First-principles data

compound & system & theory & remark & log10(k$_{1}$/s⁻¹), forward step, T = 200 °C & log10(k$_{1}$/s⁻¹), forward step, T = 300 °C & log10(k$_{1}$/s⁻¹), forward step, T = 400 °C \\
\hline
the reaction RuO3* → RuO2* + O* on Ru(0001) precovered with 15.7 Si per nm² & 1.02 nm² cell & harmonic transition-state theory on RPBE//rev-vdW-DF2 & the surface itself rearranges; an adsorbed state may be short-lived; the barrier may be far too high, as the path may not begin at the reactant's lowest pose; the layer is metastable; only an estimate, as no saddle converged & 11.8 & 12.1 & 12.3 \\